First-principles data

* nitrided SiO2/4H-SiC(11-20), C atom (bonded to 1 C at 1.65 Å and 3 Si at 1.91 to 1.95 Å; bonded to the added C; 5.5 Å into the 4H-SiC from the interface) at C on Si's site (charge 0; 6.8 Å into the 4H-SiC from the interface) in a stack: r²SCAN ΔSCF on HSE06 geometries (remark: atoms' shifts narrowly missed their lab check; one small model of the interface) C 1s binding energy shift with respect to the average in the interior of defect-free 4H-SiC 0.64 eV
* hydroxylated monoclinic ZrO2(001) with a bridging OH coverage of 7.5 per nm², in which 1.9 OH per nm² have been replaced by Br, 1.07 nm² cell: r²SCAN+rVV10 valence band edge of the top half of the slab, referenced to the vacuum level -7.09 eV, LUMO level of the upper half of the slab relative to vacuum -3.29 eV
* a shorted capacitor of polar (Pca21) HfO2 (001) between Ti-ended TiN(111) electrodes, 8 cation planes thick, rock-salt TiN strained to fit the film, abrupt single-domain model, polarization counted from cubic fluorite, with 1/2 F added for each outermost cation at its top interface, polarized toward the top interface, at the interface that the polarization points toward: r²SCAN+rVV10 (remark: not checked against measurements) signed distance from the film's outermost cation plane to its outermost oxygen atom (outward positive) 1.42 angstrom
* the transition state for diffusion of N into the stepped Ru(10-15) surface, 1.0 N atoms/nm², between its most stable site up to 2.15 Å deep and that 2.15 to 4.3 Å deep: rev-vdW-DF2 largest shift in a host atom's position 0.37 angstrom, host deformation energy 1.78 eV
* ZrSiO4 (zirconium orthosilicate) (I4_1/amd), vacancy-vacancy pair (Va_O–Va_O), charge +1, spin 1/2, about C2v symmetry, nucleus: O with 1 Si at 1.63 Å and 2 Zr at 2.05 to 2.29 Å, 5.52 Å from the atom with the most spin, mean of 2 alike: DD-PBE0 on HSE06 geometries ¹⁷O Fermi contact term -5.96 MHz, ¹⁷O dipolar hyperfine coupling T (A∥ = a_iso + 2T) -0.48 MHz, e²qQ/h for ¹⁷O -3.04 MHz, Voronoi spin population of the atom 0.003 electrons
* MgO (Fm-3m), B on Mg's site, charge -1, C4v symmetry, atom: the defect's B, with 1 O as neighbours: DFT-r2SCAN largest eigenvalue of the on-site force-constant matrix (all other atoms held fixed) 25.9 eV/Å², on-site force constant along the intermediate principal axis (all other atoms fixed) 8.40 eV/Å², self-force constant along the softest principal axis with the rest of the lattice frozen 8.17 eV/Å²
* H-passivated Si(100)-2×1 surface made up of H–Si–Si–H dimers, band of the symmetric B-Cl stretch of Cl bonded to B (mixed with the Si-B stretch of B bonded to two Cl and Si; motion of the slab's own bonds; the lower in wavenumber of 2 such; one mode per cell) at the reacting site after the step Si-H* + BCl3 → Si-BCl2* + HCl, 1.2 nm² cell: r²SCAN+rVV10 (remark: the product may have lower forms; less sure, as it couples to atoms that were held) harm. freq. 443 cm^-1
* reaction Al(N(CH3)2)(dmap)* → Al(N(CH3)2)* + dmap* on Al/Cu-terminated η2-CuAl(001) (axes b < c < a), dmap: 1-dimethylamino-2-propoxide: optB88-vdW//rev-vdW-DF2 (remark: the same calculation in rev-vdW-DF2 missed its lab check) transition-state energy relative to the adsorbed reactant 1.85 eV
* Sn:HfO2 in the non-polar Pbcn phase, 6.25% Sn on cation sites, clamped to the polar phase's (001) plane at +2% biaxial strain, in its own lowest orientation, one quasi-random Hf30Sn2O64 cell: r²SCAN+rVV10 (remark: not checked against measurements) shortest cell edge in the pseudocubic setting 5.116 angstrom, median of the three pseudocubic lattice parameters 5.340 angstrom, longest pseudocubic lattice parameter 5.519 angstrom
* pristine Cu(110) slab, band of the antisymmetric C-H stretch of CH3 bonded to N (4 modes per cell) at the reacting site after the step SiMe3(NMe2) → SiMe3* + NMe2*, 1.1 nm² cell: r²SCAN+rVV10 (remark: the product may have lower forms) average length of the bonds undergoing the stretching vibration 1.099 angstrom, Cartesian IFC between the bonded atoms in the bond direction 27.7 eV/Å²
* TiB2 (titanium diboride) (P6/mmm), B-site Pt (Pt_B), rich limits set by the pure elements or spontaneous vacancies, ignoring other compounds: optB86b-vdW on r²SCAN geometries (remark: not checked against measurements; may not be converged with the cell's size) Pt impurity formation energy in the Ti-rich limit, referenced to bulk Pt 3.93 eV, Pt impurity formation energy in the B-rich limit, referenced to bulk Pt 5.58 eV
* ordered Hf0.5Zr0.5O2 (Pc), La-N pair (La_Zr–N_O), an ordered alloy, in its lowest form at each charge: DD-r²SCAN (remark: the supercell may bias an open shell's anisotropy; not checked against measurements) minimum principal component of the elastic dipole tensor, charge state +1, Fermi level at the valence band maximum (positive for expansion) 18.2 eV, P_2 (principal elastic dipole components ordered P_1 ≤ P_2 ≤ P_3, positive = expansive), q = +1, E_F = E_VBM 23.0 eV, largest principal elastic dipole component, q = +1, Fermi level referenced to and set at the VBM (positive sign for lattice dilation) 31.4 eV